RbAg2AuSe2 (space group C2/m, monoclinic)
functional: hybrid DFT (HSE06)
mean atomic volume: 33.0 Å3/atom